## 1T-HfS2 (P-3m1), -3% biaxial strain in the (0001) plane
GW (G0W0 from PBE) results
calculated bandgap: 1.42 eV
experimental value: unstrained HfS2 (P-3m1): band gap 1.96 eV (indirect)

## In2Ga2P3Sb (Amm2), applied [001]–[010] shear of +1.5%
hybrid DFT (HSE06) results
remark: doubtful: the step to a band edge, which was taken from another method's bands, may not hold here
calculated bandgap: 0.00 eV